Calculated properties

TaW3C2N2 (Cm, #8) was studied in PET-MAD-S 1.6 (machine-learned potential), where its heat of formation equals -0.49 eV per atom.